Computed values

compound, system, functional, remark, result
hydroxylated (101) face of α-cristobalite SiO₂ with 4.9 OH nm⁻² present as single silanols, "band of the O-H stretch of OH bonded to Si (the lower in wavenumber of 2 such; one mode per cell) at the reacting site after the step Y-O-H* + HfCl4 → Y-O-HfCl3* + HCl (earlier: YCp3 binds at O-H and loses Cp as CpH, then H2O replaces the grafted group's Cp with OH, releasing CpH (twice)), computational cell 1.6 nm² in area", r2SCAN+rVV10, "one OH had gained or lost an atom beforehand, which the equation doesn't show; the product may have lower forms", mean length of the stretching bonds 0.965 Å; Cartesian force constant between the bond's two atoms (along the bond) 48.7 eV/Å²
"InGaZnO₄ (amorphous, surface OH: 6.9 nm⁻²)", "band of the symmetric C-H stretch of CH3 bonded to N (2 modes per cell) at the reacting site before the step O-H* + O-SiMe2(NMe2)* → (O)2SiMe2* + HNMe2 (earlier: SiMe2(NMe2)2 binds at O-H and loses NMe2 as HNMe2), computational cell 1.2 nm² in area", DFT-PBEsol, "one small patch, and a learned potential made the glass", mean length of the stretching bonds 1.108 Å
Ru(0001) (clean), "band of the antisymmetric W-F stretch of F bonded to Ru and W (the higher in wavenumber of 2 such; one mode per cell) at the reacting site before the step WF5* → WF4* + F* (earlier: WF6 dissociates at its bond to F), computational cell 1.0 nm² in area", DFT-PBEsol, -, mean length of the stretching bonds 1.983 Å
Al(111) (clean), "band of the Al-F stretch of F bonded to Al and Mo (mixed with the Mo-F stretch of F bonded to Mo; the higher in wavenumber of 2 such; one mode per cell) at the reacting site after the step MoF6 → MoF5* + F*, computational cell 1.1 nm² in area", rev-vdW-DF2, the product may have lower forms, mean length of the stretching bonds 1.774 Å
bare α-Al2O3(0001), "band of the antisymmetric Al-O stretch of O bonded to three Al and Mo (the higher in wavenumber of 2 such; one mode per cell) at the reacting site after the step MoF6 → MoF5* + F*, 1.4 nm² cell", rev-vdW-DF2, the product may have lower forms, mean length of the stretching bonds 1.842 Å
bare Si(001) slab with the (2×1) reconstruction, "band of the Ge-Si stretch of SiH2 bonded to Cl and Ge (one mode per cell) at the reacting site after the step SiH3Cl(g) → SiH2Cl* + H* (at neighbouring atoms of two dimers in one row (bare Si and bare Ge)), computational cell 2.4 nm² in area", DFT-PBEsol, the product may have lower forms, mean length of the stretching bonds 2.372 Å
Mo(110) (clean), "band of the antisymmetric Mo-N stretch of NH bonded to three Mo (the lower in wavenumber of 2 such; one mode per cell) at the reacting site after the step NH2* → NH* + H* (earlier: NH2 is adsorbed alone), computational cell 1.1 nm² in area", r2SCAN+rVV10, the product may have lower forms, mean length of the stretching bonds 2.118 Å; Cartesian force constant between the bond's two atoms (along the bond) 7.0 eV/Å²
β-Si₃N₄(0001) with 6.0 NH₂/nm² and 6.0 NH/nm², "band of the C-C stretch of CH3 bonded to C (mixed with the N-C stretch of CH2 bonded to C and N; Si-N stretch of NH bonded to Hf and Si; the lower in wavenumber of 2 such; 2 modes per cell) at the reacting site after the step N-H* + Hf(NEtMe)4 → N-Hf(NEtMe)3* + HNEtMe, computational cell 1.5 nm² in area", DFT-PBEsol, the product may have lower forms, mean length of the stretching bonds 1.526 Å
hydroxylated monoclinic HfO₂(001) (bridging OH density 7.6 nm⁻²), "band of the antisymmetric Hf-O stretch of O bonded to three Hf (mixed with the antisymmetric Hf-O stretch of O bonded to two Hf; the highest in wavenumber of 3 such; one mode per cell) at the reacting site after the step O-H* + (O)2HfCl2* → (O)3HfCl* + HCl (earlier: HfCl4 binds at O-H and loses Cl as HCl, then the grafted group loses Cl as HCl to another O-H; one surface proton had also moved), computational cell 1.1 nm² in area", rev-vdW-DF2, the product may have lower forms, mean length of the stretching bonds 2.069 Å
Ir(111) surface with a (2×2) overlayer of O in fcc hollows at 0.25 ML coverage, "band of the Pt-C stretch of CH3 bonded to Pt (2 modes per cell) at the reacting site after the step Pt(MeCp)Me3 → C9H15Pt* + H* (Pt(MeCp)Me3 dissociates at a C-H bond of the ring's methyl), computational cell 1.0 nm² in area", r2SCAN+rVV10, the product may have lower forms, mean length of the stretching bonds 2.049 Å; Cartesian force constant between the bond's two atoms (along the bond) 10.8 eV/Å²; share of the named motion in the band 71 %
"Si0.5Ge0.5(100)-(2×1), with one H on each dimer atom", "band of the Hf-Si stretch of Si bonded to three Ge and Hf (mixed with the motion of the slab's own bonds; one mode per cell) at the reacting site after the step Si-H* + HfCl4 → Si-HfCl3* + HCl, 1.2 nm² cell", DFT-PBEsol, one random arrangement of the alloy; the product may have lower forms, mean length of the stretching bonds 2.637 Å